[GGA-PBE] La2FeGa8 (P4/mmm, tetragonal): lattice constant a = 4.387 Å, lattice constant c = 11.65 Å
[GGA-PBE] AgCuSn (I4mm, tetragonal), under 4 GPa: density of states within about 0.2 eV of the Fermi level = 0.277 states/eV per atom, mean Fermi velocity = 10.59 10⁵ m/s